Compound & Symmetry & Case & Functional & Result \\
\hline
rutile SnO2 & P42/mnm & Mo on Sn's site, charge +2 & r²SCAN & nearest-neighbor Mo–O distance (4 O atoms) 1.92 Å; Mo–O bond-stretching force constant (4 nearest O neighbours) 7.9 eV/Å²; Mo–O distance (5th to 6th nearest O atoms) 1.95 Å; bond-stretching force constant k between Mo and its 5th through 6th closest O atoms 5.5 eV/Å² \\
monoclinic HfO2 & P21/c & Mo_Hf defect, in the q = +2 charge state & r²SCAN & shortest Mo–O interatomic distance 1.85 Å; bond-stretching force constant k between Mo and its nearest O neighbor 15.0 eV/Å²; Mo–O distance to the 2nd nearest O atom 1.87 Å; radial Mo–O force constant kr (2nd closest neighbouring O atom) 11.4 eV/Å²; Mo–O distance (3rd nearest O atom) 1.96 Å; Mo–O bond-stretching force constant k (3rd closest O atom) 7.2 eV/Å² \\
sapphire (Al2O3) & - & Mo_Al defect, uncharged, 3 unpaired e⁻ & HSE & nearest-neighbor Mo–O distance (3 O atoms) 2.02 Å; Mo–O bond-stretching force constant (3 nearest O neighbours) 12.8 eV/Å²; Mo–O distance (4th to 6th nearest O atoms) 2.07 Å; bond-stretching force constant k between Mo and its 4th through 6th closest O atoms 9.4 eV/Å² \\